Calculated properties

Calculations on an S atom (bonded to 4 W of the surface) of reacted SOCl2 (split into S (on W), O (on W) and 2 × Cl (on W)) on clean W(110) (adsorbed at an areal density of 0.88/nm²) with RPBE ΔSCF on r²SCAN+rVV10 geometries (remark: its lab check passed, but had no case like this; other products may be lower) yield a S 2p3/2 core-level binding energy relative to EF (calibrated against one experimental peak) of 162.01 eV. With harmonic transition-state theory on r²SCAN+rVV10//rev-vdW-DF2, we obtain for the reaction Si3H8* → SiH3SiHSiH3* + H* on Ni/Si-terminated NiSi(111) precovered with 1.9 acac per nm² (1.54 nm² cell, acac: acetylacetonate) (remark: the same calculation in rev-vdW-DF2 missed its lab check on clean surfaces' barriers; an adsorbed state may be short-lived) a log₁₀ of the forward rate constant kf (s⁻¹) at 200 °C of 13.0, a log₁₀ of the forward rate constant kf (s⁻¹) at 300 °C of 13.1 and a log₁₀ of the forward rate constant kf (s⁻¹) at 400 °C of 13.0. Calculations on a Ga atom (with a share of the trapped electrons; neighbours O at 1.92, 1.95 and 1.97 Å; H at 1.95 Å; nearest metal Ga at 2.48 Å; 1.46 Å from the defect) at an O vacancy holding one H (charge -1; as H on metal; the missing O was bonded to 3 Ga; nearest metals Ga at 1.5 Å, Ga at 1.8 Å, Ga at 2.2 Å, Ga at 3.3 Å and Ga at 3.4 Å) in Ga2O3 (amorphous) with LAK ΔSCF on r²SCAN geometries (remark: not checked against measurements; a learned potential made the glass; metals trap two of the electrons; without the cell's charged background, about 0.2 eV higher per unit of positive charge) yield a Ga 2p core-level shift (CLS) from the mean Ga binding energy in the pristine film of -0.48 eV. With HSE06 hybrid DFT, we obtain for a pair made of a gallium-on-silicon substitution and a native carbon interstitial (Ga_Si–C_i) in 4H-SiC (4H polytype, charge 0, spin 1/2, on the quasi-cubic site of Si, about Cs symmetry, nucleus: C with 4 Si at 1.88 to 1.91 Å, 2.72 Å from the atom with the most spin, mean of 2 alike) a principal ¹³C hyperfine coupling constant of smallest magnitude of 42.6 MHz, an intermediate-magnitude principal value of the ¹³C hyperfine tensor of 42.9 MHz, a ¹³C hyperfine tensor eigenvalue with the largest absolute value of 55.8 MHz and a part of the ¹³C hyperfine constant a_iso due to core-electron spin polarization of -3.68 MHz. With PBEsol on rescaled r²SCAN geometries, we obtain for an excess chlorine atom in a-W64B20N16 (averaged over cells, excluding ZPE) (remark: not checked against measurements; a most stable site has a host atom moved to another place, and a lower one may have been missed; an unconverged hop may be higher; leaves out a cell with no converged saddle; for H in metallic glasses such barriers are mostly above the measured ones; a learned potential made the glass) an activation energy for diffusion of 4.30 eV. Calculations on Li at the Σ3 (111)[1-10] symmetric tilt grain boundary in fcc Cu (one solute atom per 0.66 nm²) with DFT (PBEsol) (remark: only its sign in r2SCAN was checked against measurements) yield a Rice-Wang change in work of separation per solute atom, solute left in its as-cleaved position (negative if embrittling) of -0.37 eV. Calculations on a Si dangling bond (backed by three Si, a model of the Pb1 centre) with As in place of the Si (charge 0; 0.5 Å into the Si from the interface; nearest its centre are As at 0.0 Å, Si at 2.4 Å and Si at 2.4 Å) in a stack of SiO2 on Si(001) with PBEsol on HSE06 geometries (remark: atoms' shifts narrowly missed their lab check; one small model of the interface) yield an initial-state ΔBE(Si 2p) due to the defect (single atom, lower ΔBE of 2 site types 2.4 Å from defect center) of 0.21 eV, an average initial-state Si 2p BE shift due to the defect for the 2 atoms in the higher-valued of 2 groups 2.4 Å from its center of 0.28 eV, a defect-induced initial-state O 1s core-level shift for one atom 3.3 Å from the defect center of 0.00 eV, a defect-induced initial-state O 1s core-level shift for one atom 3.4 Å from the defect center of 0.05 eV, an initial-state ΔBE(O 1s) due to the defect (single atom, lower ΔBE of 2 site types 3.5 Å from defect center) of -0.02 eV and an initial-state O 1s core-level shift (CLS) in binding energy due to the defect for a single atom at 3.5 Å from its centre (higher in value of 2 inequivalent sites there) of 0.05 eV. With HSE06-D3(BJ)//r²SCAN+rVV10, we obtain for the ligand transfer F* + HBr → Br* + HF, which hands Br to a top Sc atom (originally bonded to 5 F) on ScF3(100) (5-fold-coordinated site) (A = 1.62 nm² per surface cell) (remark: r2SCAN+rVV10 missed its lab check on barriers; a higher saddle may lie on the way; a lower path may exist; a more strongly bound state lies off this path; the saddle covers only a later part of the step; the saddle may be that of another motion) an overall activation energy with desorption included, taken as the largest climb from any state to a later one of 0.89 eV.